First-principles data

HSE06 predicts that a film with its surfaces parallel to the (100) planes of CaIrP (film thickness ~8 Å, plane indexed on the ordered lattice, Sr replacing the outermost Ca atoms) has a theoretical energy gap of 0.00 eV.
GAM predicts that Ti substituting for Hf (12-fold site) in a sheet of HfSTe (1 in 12) has a vacuum work function of 4.86 eV.
When Ag2CdGeS4 (orthorhombic) is measured, the band gap is 2.32 eV. HSE06 predicts that Ag2CdGeS4 (Pmn21) has a theoretical largest gap near E$_F$ of 1.774 eV and a theoretical HOMO-LUMO gap of 1.774 eV.
vdW-DF2 gives the neutral chlorine self-interstitial in Cl$_2$F$_2$PdRb$_2$ (Cmmm) (28-atom cell, μ$_i$ = μ$_i$(pure element)) (remark: doubtful: it includes the strain energy of another functional's geometry) an energy of formation of 0.43 eV.
HSE06 gives the (10$\bar{1}$0) surface plane of AuMg$_3$Pd$_2$Y$_3$ (P$\bar{6}$2m) (slab thickness = 12.9 Å) (remark: doubtful: it includes the strain energy of another functional's geometry) a specific surface energy of 1.18 J/m2.
PBEsol predicts that F$_6$Ni$_3$O$_6$Sb$_4$ (I$\bar{4}$3m) (remark: not the ground state) has a theoretical largest gap near E$_F$ of 0.393 eV and a theoretical HOMO-LUMO gap of 0.393 eV.
HSE06 predicts that cobalt replacing titanium in 1T-Se$_2$Ti (substituted fraction x = 1/9) (remark: doubtful: it includes the strain energy of another functional's geometry) has a ΔE$_{sub}$ of 3.32 eV.
HSE06 gives rhenium replacing tungsten in O$_4$WZn (P2/c) (substituted fraction x = 1/4) (remark: doubtful: differences from other cells or methods may come from unequal k-meshes, smearings or other settings) a maximum local spin moment of 0.468 μB.
PBEsol gives aluminum replacing silicon in HfSiW (Pnma) (substituted fraction x = 1/8) a DOS within ~0.4 eV of E$_F$ of 0.361 states/eV per atom.
WC gives PtU (Cmcm) (remark: doubtful: this method may have relaxed the cell to another structure than the given one) a maximum local spin moment of 0.753 μB.
r2SCAN gives GaOZr$_6$ (R$\bar{3}$) a unit-cell parameter a of 8.476 Å, a length of lattice vector c of 7.587 Å, a mass density of 6.682 g/cc, a mean nearest-neighbour distance of 2.367 Å and a mean separation ⟨d⟩ between gallium and its 12 closest neighbors of 3.131 Å.
SevenNet-l3i5 (machine-learned potential) gives Ca$_2$O$_6$PbZr (R3) a Hill-averaged shear modulus G$_H$ of 54.10 GPa, a VRH Young's modulus of 141.4 GPa, an elastic modulus C$_{11}$ of 219.4 GPa, an elastic modulus C$_{12}$ of 106.8 GPa, an elastic modulus C$_{13}$ of 80.82 GPa and an elastic modulus C$_{33}$ of 153.4 GPa.
PBEsol predicts that the (100) surface of Cu3SbTe4 (I-42m) (6.0 Å film) has a DOS within ~0.2 eV of E$_F$ of 0.489 states/eV per atom.
r2SCAN predicts that a neutral cobalt vacancy in Co$_2$PtV (P4/mmm) (32-atom host supercell) (remark: doubtful) has a DOS within ~0.4 eV of E$_F$ of 0.732 states/eV per atom, a spin polarisation near the Fermi level of -74.77 %, a total magnetic moment per cell of 6.096 μB and a maximum local spin moment of 1.742 μB.
HSE06 gives a neutral oxygen vacancy (site 8 of 8) in BiO$_4$Te (Cc) (24-atom cell, μ$_i$ = μ$_i$(pure element)) (remark: doubtful: it includes the strain energy of another functional's geometry) an energy of formation of 1.81 eV.
vdW-DF-cx gives the (110) surface plane of LaPRh (I4$_1$md) (slab thickness = 7.2 Å) a vacuum work function of 3.59 eV.
r2SCAN predicts that cadmium replacing palladium in pyrite-type N$_2$Pd (12.5% Cd substitution) has a unit-cell parameter a of 5.062 Å and a mean distance between the dopant and its 6 nearest neighbours of 2.319 Å.
r2SCAN gives the (110) surface of BaAu2Si (I41/amd) (9.4 Å film) a specific surface energy of 0.49 J/m2.
r2SCAN gives cubic NZr a DOS within ~0.4 eV of E$_F$ of 0.308 states/eV per atom.
PBEsol predicts that CdPbS2 (C2/m) has a bulk modulus B$_0$ of 67 GPa.
r2SCAN predicts that zircon-type CrLuO$_4$ has a DOS within ~0.4 eV of E$_F$ of 0.336 states/eV per atom, a spin polarisation near the Fermi level of 99.87 % and a maximum local spin moment of 0.877 μB.
WC predicts that lithium niobite (LiNbO$_2$) has a theoretical largest gap near E$_F$ of 1.646 eV and a theoretical HOMO-LUMO gap of 1.646 eV.
r2SCAN gives phosphorus replacing antimony (8-fold site) in Sb$_4$Zr$_5$ (P6$_3$/mcm) (substituted fraction x = 1/16) a ΔE$_{sub}$ of -1.85 eV.
HSE06 predicts that Cl$_4$OOsTl (C2/m) (remark: doubtful: it includes the strain energy of another functional's geometry) has an E$_{form}$ of -0.72 eV atom⁻¹.
r2SCAN predicts that B2 CoGa (Pm$\bar{3}$m) has a DOS within ~0.4 eV of E$_F$ of 0.587 states/eV per atom.
PBEsol gives a neutral polonium vacancy in Br$_2$Cl$_4$Fr$_2$Po (I4/mmm) (36-atom host supercell) (remark: doubtful: the cell isn't fully relaxed) a total magnetic moment per cell of 1.999 μB and a maximum local spin moment of 0.260 μB.
HSE06 gives Cu substituting for Si in SiO2 (P6322) (1 in 12) a unit-cell parameter a of 5.060 Å, a length of lattice vector c of 8.649 Å, a mean distance between the dopant and its 4 nearest neighbours of 1.787 Å and a per-atom volume change ΔV/V$_0$ of 0.345 %.
r2SCAN predicts that Ba4Ca4ZnCd3 (Cm) has an atomic volume of 41.9 Å³ per atom.
r2SCAN+rVV10 predicts that palladium replacing platinum in Al$_3$NiPt$_2$ (P$\bar{4}$m2) (substituted fraction x = 1/8) (remark: doubtful: it includes the strain energy of another functional's geometry) has a ΔE$_{sub}$ of 0.90 eV.
SG4 predicts that ordered Rb$_2$KAs$_{0.75}$P$_{0.25}$ (Imm2) has a DOS within ~0.4 eV of E$_F$ of 0.803 states/eV per atom and an enthalpy of mixing ΔH$_{mix}$ from the P63/mmc end members Rb$_2$KAs and Rb$_2$KP of 0.680 meV/atom.
PBEsol predicts that zirconium replacing scandium in a sheet of BrOSc (substituted fraction x = 1/8) (remark: doubtful) has a total magnetic moment per cell of 0.333 μB and a maximum local spin moment of 0.117 μB.
WC gives a film with its surfaces parallel to the (111) planes of Pt (approx. thickness 9 Å, Co instead of the outermost Pt) a theoretical energy gap of 0.00 eV.